Calculated properties

amorphous In-Ga-Zn oxide (In:Ga:Zn = 4:2:3), 12 O atoms (those within 4 Å of the defect) at an O vacancy (charge 0; the missing O was bonded to 1 In, 1 Ga and 1 Zn; nearest metals Ga at 1.6 Å, Zn at 1.7 Å, In at 2.3 Å, In at 3.0 Å and Zn at 3.1 Å); r2SCAN (remark: not checked against measurements; a learned potential made the glass); mean initial-state O 1s binding-energy shift (relative to the same atoms without the defect) 0.03 eV
In2O3 in the amorphous phase, 11 O atoms (those within 4 Å of the defect) at an O vacancy (charge +2; the missing O was bonded to 4 In; nearest metals In at 1.9 Å, In at 2.3 Å, In at 2.6 Å, In at 2.8 Å and In at 3.0 Å); r2SCAN (remark: not checked against measurements; a learned potential made the glass; without the cell's charged background, about 0.2 eV higher per unit of positive charge); mean initial-state O 1s binding-energy shift (relative to the same atoms without the defect) 0.23 eV
InGaZnO4 in the amorphous phase, 14 non-hydroxyl O atoms (those within 4 Å of the defect) at interstitial H (charge +1; as a hydroxyl; nearest metals Ga at 2.3 Å, In at 2.7 Å, In at 2.8 Å, Ga at 2.8 Å and In at 3.0 Å); r2SCAN (remark: not checked against measurements; a learned potential made the glass; without the cell's charged background, about 0.2 eV higher per unit of positive charge); mean initial-state O 1s binding-energy shift (relative to the same atoms without the defect) 0.18 eV
amorphous Al2O3/amorphous InGaZnO4 heterostructure, model's 8 O atoms bonded to two Zn, one Ga and one In in the amorphous InGaZnO4 in a stack; PBEsol on HSE06 geometries (remark: atoms' shifts narrowly missed their lab check; one small model of the interface); mean initial-state O 1s binding-energy shift (relative to the mean line inside the amorphous InGaZnO4) 0.35 eV; lowest initial-state O 1s binding-energy shift (relative to the mean line inside the amorphous InGaZnO4) -0.20 eV; highest initial-state O 1s binding-energy shift (relative to the mean line inside the amorphous InGaZnO4) 0.92 eV
amorphous In-Ga-Zn oxide (In:Ga:Zn = 1:1:4), 12 O atoms (those within 4 Å of the defect) at an O vacancy holding one H (charge +1; as H on metal; the missing O was bonded to 1 Ga and 3 Zn; nearest metals Ga at 1.7 Å, Zn at 1.9 Å, Zn at 2.5 Å, Zn at 2.6 Å and Zn at 3.2 Å); r2SCAN (remark: not checked against measurements; a learned potential made the glass; includes a lasting rearrangement of the glass; without the cell's charged background, about 0.2 eV higher per unit of positive charge); mean initial-state O 1s binding-energy shift (relative to the same atoms without the defect) 0.03 eV
Si(001)–SiO2 interface subjected to a biaxial compression of 1.5%, model's 68 O atoms bonded to two Si in the amorphous SiO2 in a stack; PBEsol on HSE06 geometries (remark: atoms' shifts narrowly missed their lab check; one small model of the interface); mean initial-state O 1s binding-energy shift (relative to the mean line inside the amorphous SiO2) 0.05 eV; lowest initial-state O 1s binding-energy shift (relative to the mean line inside the amorphous SiO2) -0.26 eV; highest initial-state O 1s binding-energy shift (relative to the mean line inside the amorphous SiO2) 0.37 eV
amorphous oxide with a metal composition of In:Ga:Zn = 3:1:2, 13 O atoms (those within 4 Å of the defect) at an O vacancy holding one H (charge +1; as H on metal; the missing O was bonded to 1 In, 1 Ga and 2 Zn; nearest metals Zn at 2.0 Å, Zn at 2.0 Å, In at 2.5 Å, Ga at 2.9 Å and Ga at 3.2 Å); r2SCAN (remark: not checked against measurements; a learned potential made the glass; without the cell's charged background, about 0.2 eV higher per unit of positive charge); mean initial-state O 1s binding-energy shift (relative to the same atoms without the defect) 0.04 eV
amorphous In-Ga-O with In:Ga = 1:2, 12 O atoms (those within 4 Å of the defect) at interstitial H (charge -1; as H on metal; nearest metals Ga at 1.5 Å, In at 3.0 Å, In at 3.0 Å, Ga at 3.1 Å and Ga at 3.2 Å); r2SCAN (remark: not checked against measurements; a learned potential made the glass; usually not the lowest form at this charge; without the cell's charged background, about 0.2 eV higher per unit of positive charge); mean initial-state O 1s binding-energy shift (relative to the same atoms without the defect) -0.03 eV
amorphous In-Ga-Zn oxide (In:Ga:Zn = 1:3:6), 11 O atoms (those within 4 Å of the defect) at interstitial H (charge -1; as H on metal; nearest metals Ga at 1.6 Å, Ga at 2.3 Å, Zn at 2.6 Å, Zn at 3.1 Å and Zn at 3.3 Å); r2SCAN (remark: not checked against measurements; a learned potential made the glass; usually not the lowest form at this charge; without the cell's charged background, about 0.2 eV higher per unit of positive charge); mean initial-state O 1s binding-energy shift (relative to the same atoms without the defect) -0.10 eV
amorphous In-Zn-O with In:Zn = 1:3, 10 O atoms (those within 4 Å of the defect) at interstitial H (charge -1; as H on metal; nearest metals Zn at 1.6 Å, Zn at 1.7 Å, Zn at 2.6 Å, Zn at 2.6 Å and Zn at 2.8 Å); r2SCAN (remark: not checked against measurements; a learned potential made the glass; usually not the lowest form at this charge; includes a lasting rearrangement of the glass; without the cell's charged background, about 0.2 eV higher per unit of positive charge); mean initial-state O 1s binding-energy shift (relative to the same atoms without the defect) 0.03 eV
amorphous oxide with a metal composition of In:Ga:Zn = 2:3:1, 13 non-hydroxyl O atoms (those within 4 Å of the defect) at interstitial H (charge +1; as a hydroxyl; nearest metals Ga at 2.4 Å, Zn at 2.8 Å, In at 2.8 Å, In at 3.4 Å and In at 3.5 Å); r2SCAN (remark: not checked against measurements; a learned potential made the glass; without the cell's charged background, about 0.2 eV higher per unit of positive charge); mean initial-state O 1s binding-energy shift (relative to the same atoms without the defect) 0.16 eV
amorphous oxide with a metal composition of In:Ga:Zn = 2:1:3, 12 O atoms (those within 4 Å of the defect) at an O vacancy (charge +2; the missing O was bonded to 2 In and 2 Zn; nearest metals Zn at 2.5 Å, Zn at 2.5 Å, In at 2.5 Å, In at 3.0 Å and Zn at 3.1 Å); r2SCAN (remark: not checked against measurements; a learned potential made the glass; without the cell's charged background, about 0.2 eV higher per unit of positive charge); mean initial-state O 1s binding-energy shift (relative to the same atoms without the defect) 0.20 eV
amorphous In-Ga oxide (In:Ga = 3:1), 13 O atoms (those within 4 Å of the defect) at an O vacancy (charge 0; the missing O was bonded to 3 In; nearest metals In at 1.7 Å, In at 2.0 Å, In at 2.1 Å, In at 3.7 Å and In at 3.7 Å); r2SCAN (remark: not checked against measurements; a learned potential made the glass; the structure isn't a minimum in HSE06; it may ionize in a larger cell); mean initial-state O 1s binding-energy shift (relative to the same atoms without the defect) 0.11 eV
Al2O3 on In0.5Ga0.5As(110), model's 8 O atoms bonded to two Al and one Ga in the amorphous Al2O3 in a stack; PBEsol on HSE06 geometries (remark: atoms' shifts narrowly missed their lab check; one small model of the interface; the alloy is an ordered stand-in); mean initial-state O 1s binding-energy shift (relative to the mean line inside the amorphous Al2O3) -0.12 eV; lowest initial-state O 1s binding-energy shift (relative to the mean line inside the amorphous Al2O3) -0.79 eV; highest initial-state O 1s binding-energy shift (relative to the mean line inside the amorphous Al2O3) 0.28 eV
amorphous oxide with a metal composition of In:Ga:Zn = 10:1:1, 11 O atoms (those within 4 Å of the defect) at interstitial H (charge -1; as H on metal; nearest metals Zn at 1.8 Å, In at 2.0 Å, In at 2.1 Å, Zn at 3.2 Å and In at 3.3 Å); r2SCAN (remark: not checked against measurements; a learned potential made the glass; usually not the lowest form at this charge; without the cell's charged background, about 0.2 eV higher per unit of positive charge); mean initial-state O 1s binding-energy shift (relative to the same atoms without the defect) -0.05 eV
amorphous oxide with a metal composition of In:Ga:Zn = 2:2:1, 11 O atoms (those within 4 Å of the defect) at interstitial H (charge -1; as H on metal; nearest metals In at 1.8 Å, Ga at 2.7 Å, In at 2.9 Å, Ga at 3.3 Å and Ga at 3.7 Å); r2SCAN (remark: not checked against measurements; a learned potential made the glass; usually not the lowest form at this charge; includes a lasting rearrangement of the glass; without the cell's charged background, about 0.2 eV higher per unit of positive charge); mean initial-state O 1s binding-energy shift (relative to the same atoms without the defect) -0.02 eV
amorphous Al2O3/amorphous In3GaZn2O8 heterostructure, model's 6 O atoms bonded to one Ga, one In and one Zn in the amorphous In3GaZn2O8 in a stack; PBEsol on HSE06 geometries (remark: atoms' shifts narrowly missed their lab check; one small model of the interface); mean initial-state O 1s binding-energy shift (relative to the mean line inside the amorphous In3GaZn2O8) -0.11 eV; lowest initial-state O 1s binding-energy shift (relative to the mean line inside the amorphous In3GaZn2O8) -0.78 eV; highest initial-state O 1s binding-energy shift (relative to the mean line inside the amorphous In3GaZn2O8) 0.30 eV
amorphous Ga-Zn-O with Ga:Zn = 1:2, 84 O atoms, melt-quench model no. 1, without defects; r2SCAN (remark: not checked against measurements; a learned potential made the glass); mean initial-state O 1s binding-energy shift (of the 12 bonded to 4 Zn, relative to the mean of all) -0.06 eV
amorphous ZrO2 between TiN(001) electrodes with 5.2 more O per nm², model's 2 O atoms bonded to two Zr in the amorphous ZrO2 in a stack; PBEsol on r2SCAN geometries (remark: atoms' shifts narrowly missed their lab check; one small model of the interface; the shift's zero is unsure by a few tenths of an eV); mean initial-state O 1s binding-energy shift (relative to the mean line 3 to 5.5 Å from the metal in the amorphous ZrO2) -0.36 eV; lowest initial-state O 1s binding-energy shift (relative to the mean line 3 to 5.5 Å from the metal in the amorphous ZrO2) -0.57 eV; highest initial-state O 1s binding-energy shift (relative to the mean line 3 to 5.5 Å from the metal in the amorphous ZrO2) -0.15 eV
amorphous oxide with a metal composition of In:Ga:Zn = 2:1:1, 15 O atoms (those within 4 Å of the defect) at an O vacancy holding one H (charge +1; as H on metal; the missing O was bonded to 1 In, 1 Ga and 2 Zn; nearest metals In at 1.9 Å, Zn at 2.0 Å, Zn at 2.1 Å, Ga at 2.2 Å and Ga at 3.6 Å); r2SCAN (remark: not checked against measurements; a learned potential made the glass; without the cell's charged background, about 0.2 eV higher per unit of positive charge); mean initial-state O 1s binding-energy shift (relative to the same atoms without the defect) 0.04 eV
amorphous In-Ga-Zn oxide (In:Ga:Zn = 5:1:3), 12 non-hydroxyl O atoms (those within 4 Å of the defect) at interstitial H (charge -1; as a hydroxyl; nearest metals Zn at 2.6 Å, In at 2.6 Å, Zn at 3.0 Å, In at 3.0 Å and In at 3.2 Å); r2SCAN (remark: not checked against measurements; a learned potential made the glass; it may ionize in a larger cell; metals trap two of the electrons, and in HSE06 such forms are almost never as stable as charge +1; includes a lasting rearrangement of the glass; without the cell's charged background, about 0.2 eV higher per unit of positive charge); mean initial-state O 1s binding-energy shift (relative to the same atoms without the defect) -0.01 eV
amorphous Al2O3/amorphous SiO2 heterostructure, model's 4 O atoms bonded to two Al in the amorphous Al2O3 in a stack; PBEsol on HSE06 geometries (remark: atoms' shifts narrowly missed their lab check; one small model of the interface); mean initial-state O 1s binding-energy shift (relative to the mean line inside the amorphous Al2O3) -0.87 eV; lowest initial-state O 1s binding-energy shift (relative to the mean line inside the amorphous Al2O3) -1.10 eV; highest initial-state O 1s binding-energy shift (relative to the mean line inside the amorphous Al2O3) -0.59 eV
amorphous oxide with a metal composition of In:Ga:Zn = 2:1:2, 12 O atoms (those within 4 Å of the defect) at an O vacancy holding one H (charge -1; as H on metal; the missing O was bonded to 2 Ga and 1 Zn; nearest metals Zn at 1.7 Å, Ga at 1.8 Å, Ga at 2.6 Å, Zn at 2.9 Å and In at 3.2 Å); r2SCAN (remark: not checked against measurements; a learned potential made the glass; it may ionize in a larger cell; metals trap two of the electrons, and in HSE06 such forms are almost never as stable as charge +1; includes a lasting rearrangement of the glass; without the cell's charged background, about 0.2 eV higher per unit of positive charge); mean initial-state O 1s binding-energy shift (relative to the same atoms without the defect) -0.09 eV
amorphous Ga-Zn-O with Ga:Zn = 5:1, 102 O atoms, melt-quench model no. 2, without defects; r2SCAN (remark: not checked against measurements; a learned potential made the glass); mean initial-state O 1s binding-energy shift (of the 3 bonded to 2 Ga, relative to the mean of all) -0.62 eV; mean initial-state O 1s binding-energy shift (of the 40 bonded to 2 Ga and 1 Zn, relative to the mean of all) -0.13 eV; mean initial-state O 1s binding-energy shift (of the 48 bonded to 3 Ga, relative to the mean of all) 0.14 eV; mean initial-state O 1s binding-energy shift (of the 3 bonded to 3 Ga and 1 Zn, relative to the mean of all) 0.13 eV; mean initial-state O 1s binding-energy shift (of the 4 bonded to 4 Ga, relative to the mean of all) 0.01 eV